Within r2SCAN+rVV10, a silicon interstitial defect in alpha-dibismuth triselenide is found to have a distance from the Si atom to its nearest neighbour, Se (charge +4) of 2.27 Å and a distance from the Si atom to its nearest neighbour, Se (charge +2) of 2.32 Å.

Within r2SCAN+rVV10, substitutional silicon on the selenium site in MgZnSe₂ (space group P4̄m2, No. 115) (alloy with an ordered atomic arrangement) (remark: this charge state isn't settled) is found to have a distance from the Si atom to its nearest neighbour, Se (charge +4) of 2.39 Å, a displacement of the Si atom from the lattice site (charge +4) of 2.32 Å, a distance from the Si atom to its nearest neighbour, Zn (charge +2) of 2.28 Å and a displacement of the Si atom from the lattice site (charge +2) of 1.97 Å.